Calculated properties

Crystal & Case & Theory & Remark & Result \\
\hline
amorphous In-Ga-Zn-O (In:Ga:Zn = 1:4:1) & O atom (bonded to 3 Ga at 1.79 to 1.95 Å), defect-free, quenched sample 4 & LAK on r²SCAN geometries & such values missed their lab check; a learned potential made the glass & ¹⁷O quadrupolar coupling constant C_Q 4.83 MHz \\
the 180° domain wall on (100) in polar orthorhombic (Pca21) HfO2 & with the tetragonal pattern kept and the polar layers shifted by half a cell, strained across the polar axis by 0% along a and -3% along b & r²SCAN+rVV10 & not checked against measurements; the functionals may have ended in unlike forms of the wall & domain wall energy per unit area 577.4 mJ/m² \\